Calculated properties

formula & space group & case & method & remark & result \\
\hline
zinc-blende InP & F-43m & Be on In's site next to P on In's site, charge 0, Cs symmetry, local vibrational mode: the 12th highest of 13 found about its light atoms, in a phonon gap & r2SCAN & further local modes may be missing & share of the mode's kinetic energy (on a P 2.28 Å from the defect's P, the lower in share of 2 such) 0.04 \\
w-aluminium nitride & - & pair made of substitutional B on the Al site and substitutional Y on the Al site, charge +1, Cs symmetry, local vibrational mode: the highest of 2, mainly a stretch of N-B & r2SCAN & - & share of the mode's kinetic energy (on the defect's B) 0.61; share of the mode's kinetic energy (on an N 1.46 Å from the defect's B) 0.33; angle of the motion from the c axis (for the defect's B) 10 degrees \\
ZB gallium monoarsenide & - & pair made of substitutional O on the As site and substitutional Si on the As site, charge 0, Cs symmetry, local vibrational mode: the 6th highest of 6 & r2SCAN & may lie within the host's longitudinal optical band & share of the mode's kinetic energy (on the defect's O) 0.38; share of the mode's kinetic energy (on a Ga 2.03 Å from the defect's O, the higher in share of 2 such) 0.07; share of the mode's kinetic energy (on a Ga 2.03 Å from the defect's O, the lower in share of 2 such) 0.07; share of the mode's kinetic energy (on a Ga 2.02 Å from the defect's O) 0.06; angle of the motion from a ⟨111⟩ direction (for the defect's O) 2 degrees \\
HfO2 & Pca21 & interstitial H next to interstitial H, charge -2, C1 symmetry, local vibrational mode: the 4th highest of 6 & r2SCAN & - & share of the mode's kinetic energy (on the defect's H with the shorter distance to its nearest Hf) 0.94; share of the mode's kinetic energy (on the defect's H with the longer distance to its nearest Hf) 0.03; share of the mode's kinetic energy (on an O 2.16 Å from the defect's H) 0.02 \\
zinc-blende ZnSe & F-43m & In on Zn's site next to interstitial H, charge 0, C3v symmetry, local vibrational mode: the 2nd highest of 2, a bend or wag of H across its bond to In, 2-fold degenerate & r2SCAN & - & share of the mode's kinetic energy (on the defect's H) 0.98 \\
zinc blende gallium(III) antimonide & F-43m, no. 216 & substitutional Be on the Ga site, charge -1, Td symmetry, local vibrational mode: the only one, 3-fold degenerate & r2SCAN & - & share of the mode's kinetic energy (on the defect's Be) 0.96 \\
2H-WS2 & P63/mmc & C on S's site next to C on S's site, 2H polytype, at the measured lattice, charge -2, D3h symmetry, local vibrational mode: the 3rd highest of 5, shared by the defect's C and C & r2SCAN & - & share of the mode's kinetic energy (on one of the defect's two C) 0.48; share of the mode's kinetic energy (on the other of the defect's two C) 0.48; angle of the motion from the c axis (for one of the defect's two C) 1 degrees \\
4H-carborundum & - & pair made of substitutional N on the C site and substitutional P on the Si site, 4H polytype, charge 0, Cs symmetry, local vibrational mode: the 3rd highest of 3, mostly of atoms other than the defect's P and N, in a phonon gap & r2SCAN & - & share of the mode's kinetic energy (on a C 1.80 Å from the defect's P, the highest in share of 3 such) 0.23; share of the mode's kinetic energy (on a C 1.80 Å from the defect's P, the 2nd highest in share of 3 such) 0.19; share of the mode's kinetic energy (on a C 1.80 Å from the defect's P, the 3rd highest in share of 3 such) 0.13; share of the mode's kinetic energy (on a Si 2.52 Å from the defect's P, the higher in share of 2 such) 0.08; share of the mode's kinetic energy (on a Si 2.52 Å from the defect's P, the lower in share of 2 such) 0.06; share of the mode's kinetic energy (on a Si 2.51 Å from the defect's P) 0.05 \\
alpha-quartz SiO2 & P3221 & Al on Si's site next to Zr on Si's site, charge 0, C1 symmetry, local vibrational mode: the only one, mostly of atoms other than the defect's Al, in a phonon gap & r2SCAN & - & share of the mode's kinetic energy (on an O 1.75 Å from the defect's Al) 0.62; share of the mode's kinetic energy (on a nearby Si) 0.20; share of the mode's kinetic energy (on the defect's Al) 0.06 \\
α-Al2O3 & R-3c & C on Al's site next to F on O's site, charge +3, C1 symmetry, local vibrational mode: the highest of 3 & r2SCAN & - & share of the mode's kinetic energy (on the defect's C) 0.75; share of the mode's kinetic energy (on an O 1.30 Å from the defect's C, the higher in share of 2 such) 0.12; share of the mode's kinetic energy (on an O 1.30 Å from the defect's C, the lower in share of 2 such) 0.09; angle of the motion from the c axis (for the defect's C) 90 degrees \\
tetragonal zirconium(IV) silicate (ZrSiO$_4$) & I4$_1$/amd, no. 141 & pair made of substitutional P on the Si site and H at an interstitial site, charge 0, Cs symmetry, local vibrational mode: the 5th highest of 5, in a phonon gap & r2SCAN & - & share of the mode's kinetic energy (on an O 1.63 Å from the defect's P) 0.40; share of the mode's kinetic energy (on an O 1.67 Å from the defect's P) 0.26; share of the mode's kinetic energy (on the defect's P) 0.15; share of the mode's kinetic energy (on an O 1.61 Å from the defect's P, the higher in share of 2 such) 0.04; share of the mode's kinetic energy (on an O 1.61 Å from the defect's P, the lower in share of 2 such) 0.04 \\
cubic Y2O3 & Ia-3 & Ge on Y's site next to N on O's site, charge +1, C1 symmetry, local vibrational mode: the 3rd highest of 4 & r2SCAN & may lie within the host's longitudinal optical band & share of the mode's kinetic energy (on an O 2.85 Å from the defect's N) 0.22; share of the mode's kinetic energy (on the defect's N) 0.12; share of the mode's kinetic energy (on an O 3.01 Å from the defect's N) 0.12; share of the mode's kinetic energy (on a Ge 1.86 Å from the defect's N) 0.06; share of the mode's kinetic energy (on a nearby O) 0.02; share of the mode's kinetic energy (on an O 3.03 Å from the defect's N) 0.02 \\
wurtzite zinc monoxide & P6$_3$mc, no. 186 & pair made of substitutional Mg on the Zn site and substitutional Si on the Zn site, charge +2, Cs symmetry, local vibrational mode: the 9th highest of 9 found about its light atoms, in a phonon gap & r2SCAN & further local modes may be missing & share of the mode's kinetic energy (on an O 1.66 Å from the defect's Si, the highest in share of 3 such) 0.27; share of the mode's kinetic energy (on the defect's Mg) 0.15; share of the mode's kinetic energy (on an O 1.67 Å from the defect's Si) 0.15; share of the mode's kinetic energy (on an O 1.66 Å from the defect's Si, the 2nd highest in share of 3 such) 0.11; share of the mode's kinetic energy (on an O 1.66 Å from the defect's Si, the 3rd highest in share of 3 such) 0.04 \\
β-gallium sesquioxide & C2/m, no. 12 & pair made of substitutional In on the Ga site and substitutional Si on the Ga site, charge +1, at a 6-fold site of Ga and a 4-fold site of Ga, C1 symmetry, local vibrational mode: the 2nd highest of 4 & r2SCAN & - & share of the mode's kinetic energy (on an O 1.64 Å from the defect's Si) 0.41; share of the mode's kinetic energy (on the defect's Si) 0.37; share of the mode's kinetic energy (on an O 1.66 Å from the defect's Si) 0.11 \\
wurtzite gallium mononitride & - & pair made of substitutional Zn on the Ga site and F at an interstitial site, charge 0, C1 symmetry, local vibrational mode: the highest of 2, mainly a stretch of N-F & r2SCAN & the structure may be metastable in r2SCAN; may lie within the host's longitudinal optical band & share of the mode's kinetic energy (on the defect's F) 0.38; share of the mode's kinetic energy (on an N 1.52 Å from the defect's F) 0.34; share of the mode's kinetic energy (on a nearby N) 0.13; angle of the motion from the c axis (for the defect's F) 77 degrees \\
zinc blende aluminium arsenide & F-43m, no. 216 & pair made of substitutional C on the As site and substitutional O on the As site, charge 0, Cs symmetry, local vibrational mode: the 4th highest of 12 found about its light atoms & r2SCAN & further local modes may be missing & share of the mode's kinetic energy (on the defect's O) 0.74; share of the mode's kinetic energy (on an Al 1.93 Å from the defect's O) 0.09; share of the mode's kinetic energy (on an Al 1.94 Å from the defect's O, the higher in share of 2 such) 0.05; share of the mode's kinetic energy (on an Al 1.94 Å from the defect's O, the lower in share of 2 such) 0.05; angle of the motion from a ⟨111⟩ direction (for the defect's O) 18 degrees \\
c-boron nitride & - & pair made of a N monovacancy and H at an interstitial site, charge +1, nearly C3v symmetry, local vibrational mode: the only one, mainly a stretch of B-H & r2SCAN & - & share of the mode's kinetic energy (on the defect's H) 0.93; share of the mode's kinetic energy (on a B 1.22 Å from the defect's H) 0.06; angle of the motion from a ⟨111⟩ direction (for the defect's H) 0 degrees \\
hafnium zirconate (HfZrO$_4$) & Pc, no. 7 & pair made of substitutional Al on the Hf site and substitutional Si on the Hf site, polar orthorhombic phase, Hf and Zr in alternate (001) planes, charge -1, C1 symmetry, local vibrational mode: the 2nd highest of 3, mainly a stretch of O-Si & r2SCAN & - & share of the mode's kinetic energy (on an O 1.65 Å from the defect's Si) 0.53; share of the mode's kinetic energy (on an O 1.64 Å from the defect's Si) 0.22; share of the mode's kinetic energy (on the defect's Si) 0.17; share of the mode's kinetic energy (on an O 1.68 Å from the defect's Si) 0.03 \\
cubic carbon (C) & Fd-3m, no. 227 & pair made of a substitutional Sn dopant and the C self-interstitial, charge -2, Cs symmetry, local vibrational mode: the highest of 6 found about its light atoms, mainly a stretch of C-C & r2SCAN & the defect has a further local mode, which wasn't calculated & share of the mode's kinetic energy (on the defect's C) 0.58; share of the mode's kinetic energy (on a C 1.32 Å from the defect's C) 0.35; share of the mode's kinetic energy (on a C 1.37 Å from the defect's C) 0.06; angle of the motion from a ⟨100⟩ direction (for the defect's C) 25 degrees \\
hexagonal germanium(IV) oxide & - & pair made of substitutional Al on the Ge site and substitutional Si on the Ge site, charge -1, C1 symmetry, local vibrational mode: the 4th highest of 11, shared by the defect's Al and Si, in a phonon gap & r2SCAN & - & share of the mode's kinetic energy (on an O 1.75 Å from the defect's Al) 0.02; angle of the motion from the c axis (for the defect's Al) 66 degrees \\
α-beryllium monoxide & - & pair made of substitutional F on the O site and H at an interstitial site, charge 0, Cs symmetry, local vibrational mode: the 2nd highest of 3, a bend or wag of H across its bonds to Be and Be & r2SCAN & - & share of the mode's kinetic energy (on the defect's H) 0.90; share of the mode's kinetic energy (on the defect's F) 0.05; angle of the motion from the c axis (for the defect's H) 62 degrees \\
zircon-type hafnium(IV) silicate & - & pair made of substitutional Ti on the Hf site and H at an interstitial site, charge 0, C1 symmetry, local vibrational mode: the 2nd highest of 3, in a phonon gap & r2SCAN & - & share of the mode's kinetic energy (on an O 0.98 Å from the defect's H) 0.51; share of the mode's kinetic energy (on a nearby Si) 0.23; share of the mode's kinetic energy (on the defect's H) 0.16 \\
beta-trisilicon tetranitride & - & pair made of substitutional B on the Si site and substitutional P on the Si site, charge +1, C1 symmetry, local vibrational mode: the highest of 2 found about its light atoms, in a phonon gap & r2SCAN & the defect has a further local mode, which wasn't calculated & share of the mode's kinetic energy (on an N 1.67 Å from the defect's P, the higher in share of 2 such) 0.29; share of the mode's kinetic energy (on an N 1.66 Å from the defect's P) 0.15; share of the mode's kinetic energy (on the defect's P) 0.09; share of the mode's kinetic energy (on an N 1.68 Å from the defect's B) 0.05; share of the mode's kinetic energy (on an N 1.57 Å from the defect's B) 0.04; share of the mode's kinetic energy (on an N 1.67 Å from the defect's P, the lower in share of 2 such) 0.02 \\
zinc blende gallium monophosphide & - & pair made of a P monovacancy and H at an interstitial site, charge -1, Cs symmetry, local vibrational mode: the 2nd highest of 3, a bend or wag of H across its bond to Ga & r2SCAN & - & share of the mode's kinetic energy (on the defect's H) 0.93; angle of the motion from a ⟨110⟩ direction (for the defect's H) 0 degrees \\
fluorite calcium difluoride & - & pair made of substitutional O on the F site and substitutional O on the F site, charge +2, Cs but nearly C2v symmetry, local vibrational mode: the only one, mainly a stretch of O-O & r2SCAN & - & share of the mode's kinetic energy (on the other of the defect's two O) 0.51; share of the mode's kinetic energy (on one of the defect's two O) 0.49; angle of the motion from a ⟨100⟩ direction (for the other of the defect's two O) 0 degrees \\
A-lanthanum sesquioxide & - & pair made of substitutional F on the O site and substitutional N on the O site, charge -2, at a 6-fold site of O and a 4-fold site of O, C1 symmetry, local vibrational mode: the only one & r2SCAN & may lie within the host's longitudinal optical band & share of the mode's kinetic energy (on the defect's N) 0.69; share of the mode's kinetic energy (on a nearby O) 0.07; share of the mode's kinetic energy (on an O 3.08 Å from the defect's F) 0.06; angle of the motion from the c axis (for the defect's N) 85 degrees \\
cubic BAs & F-43m & C on As's site next to interstitial H, charge -1, C3v symmetry, local vibrational mode: the 2nd highest of 7 found about its light atoms, a bend or wag of H across its bond to B, 2-fold degenerate & r2SCAN & further local modes may be missing & share of the mode's kinetic energy (on the defect's H) 0.83; share of the mode's kinetic energy (on a B 1.21 Å from the defect's H) 0.15 \\
zinc blende SiGe & F-43m, no. 216 & pair made of substitutional C on the Si site and H at an interstitial site, an ordered alloy, charge 0, C3v symmetry, local vibrational mode: the 2nd highest of 4, a bend or wag of H across its bond to C, 2-fold degenerate & r2SCAN & - & share of the mode's kinetic energy (on the defect's H) 0.92; share of the mode's kinetic energy (on the defect's C) 0.07 \\
2H-tungsten(IV) selenide & - & pair made of substitutional O on the Se site and a W monovacancy, 2H polytype, at the measured lattice, charge -1, Cs symmetry, local vibrational mode: the highest of 4 & r2SCAN & the ground state's spin is unsure & share of the mode's kinetic energy (on the defect's O) 0.93; share of the mode's kinetic energy (on a W 1.95 Å from the defect's O) 0.04; share of the mode's kinetic energy (on a W 1.96 Å from the defect's O) 0.03; angle of the motion from the c axis (for the defect's O) 36 degrees \\
bixbyite diindium trioxide & Ia-3, no. 206 & pair made of substitutional Ga on the In site and substitutional N on the O site, charge +2, C1 symmetry, local vibrational mode: the 2nd highest of 2, mainly a stretch of Ga-N & r2SCAN & may lie within the host's longitudinal optical band & share of the mode's kinetic energy (on the defect's N) 0.39; share of the mode's kinetic energy (on a nearby O) 0.08; share of the mode's kinetic energy (on a Ga 1.92 Å from the defect's N) 0.06; angle of the motion from a ⟨100⟩ direction (for the defect's N) 17 degrees \\
germanium-I & - & pair made of a substitutional Al dopant and Li at an interstitial site, at the measured lattice, charge 0, C3v symmetry, local vibrational mode: the 2nd highest of 4, 2-fold degenerate & r2SCAN & - & share of the mode's kinetic energy (on the defect's Li) 0.72; share of the mode's kinetic energy (on the defect's Al) 0.08; share of the mode's kinetic energy (on a Ge 2.55 Å from the defect's Li, the highest in share of 3 such) 0.04; share of the mode's kinetic energy (on a Ge 2.55 Å from the defect's Li, the 2nd highest in share of 3 such) 0.04; share of the mode's kinetic energy (on a Ge 2.55 Å from the defect's Li, the 3rd highest in share of 3 such) 0.04 \\
baddeleyite (zirconium(IV) oxide) & - & pair made of substitutional Si on the Zr site and F at an interstitial site, charge -1, C1 symmetry, local vibrational mode: the 3rd highest of 4 & r2SCAN & - & share of the mode's kinetic energy (on an O 1.60 Å from the defect's Si) 0.42; share of the mode's kinetic energy (on the defect's Si) 0.25; share of the mode's kinetic energy (on an O 1.59 Å from the defect's Si) 0.13; share of the mode's kinetic energy (on the defect's F) 0.11; share of the mode's kinetic energy (on an O 1.62 Å from the defect's Si) 0.07 \\